In-Ga-Zn oxide (amorphous, 1:1:2 metal atomic ratio), O atom (bonded to 1 In and 2 Ga; to 1 In, 1 Ga and 1 Zn without the defect; 2.48 Å from the defect) at interstitial H (charge -1; as H on metal; nearest metals Zn at 1.6 Å, In at 1.9 Å, Ga at 2.5 Å, Ga at 3.0 Å and Ga at 3.4 Å); HSE06 on r²SCAN geometries (remark: such values missed their lab check; a learned potential made the glass; usually not the lowest form at this charge; includes a lasting rearrangement of the glass); electric quadrupole coupling constant C_Q of the O-17 nucleus: 5.48 MHz
β-Ga2O3(100) slab in vacuum (6 cation layers, bulk space group C2/m), Miller indices for a 12.2 × 3.0 × 5.8 Å cell, 2×1 supercell, unpassivated, 1 Al_Ga per 35 Å² cell, dopants in the central layers; r²SCAN on r²SCAN+rVV10 geometries (remark: not checked against measurements); solution energy (taking up corundum and giving off β-Ga2O3): 0.078 eV per Al; magnitude of the dopant-induced change in the vacuum potential step across the slab: 0.12 eV